We ran PBEsol on HSE06 geometries on a complex of O-site N and a Ga vacancy in β-Ga2O3 (charge -1, spin 1/2, on the Ga site with 4 O at a mean 1.84 Å and the O site with 3 Ga at a mean 1.87 Å, about C1 symmetry, nucleus: Ga with 3 O at 1.83 to 1.88 Å and 1 N at 1.93 Å, 1.93 Å from the atom with the most spin) (remark: this charge is never the stable one; the isotropic part lacks core polarization) and found that its ⁶⁹Ga isotropic hyperfine coupling is -92.3 MHz and its ⁶⁹Ga anisotropic hyperfine parameter b (A∥ = a + 2b) is 6.24 MHz. We ran HSE06 on interstitial F in wurtzite GaN (P63mc) (charge 0, spin 1/2, about Cs symmetry, nucleus: Ga with 1 F at 1.87 Å and 3 N at 1.90 to 1.92 Å, 3.03 Å from the atom with the most spin) (remark: this charge is never the stable one; the isotropic part lacks core polarization) and found that its ⁶⁹Ga isotropic hyperfine coupling is -5.41 MHz and its ⁶⁹Ga anisotropic hyperfine parameter b (A∥ = a + 2b) is 0.23 MHz. When Ga-site Pt in ZnGaInO4 (P2/m, #10) (Ga and Zn ordered in rows, charge 0, spin 1/2, about Cs symmetry, nucleus: Ga with 5 O at 1.88 to 2.14 Å, 5.46 Å from the atom with the most spin) is calculated with HSE06 (remark: the isotropic part lacks core polarization), the ⁶⁹Ga isotropic hyperfine coupling is 7.54 MHz and the ⁶⁹Ga anisotropic hyperfine parameter b (A∥ = a + 2b) is 0.44 MHz. When an As vacancy in zinc-blende GaAs (F-43m, #216) (charge 0, spin 1/2, about Cs symmetry, nucleus: Ga with 4 As at 2.45 to 2.46 Å, 4.14 Å from the atom with the most spin, mean of 2 alike) is calculated with DD-PBE0 on HSE06 geometries (remark: this charge is never the stable one; the isotropic part lacks core polarization), the ⁶⁹Ga isotropic hyperfine coupling is 146 MHz and the ⁶⁹Ga anisotropic hyperfine parameter b (A∥ = a + 2b) is 5.85 MHz.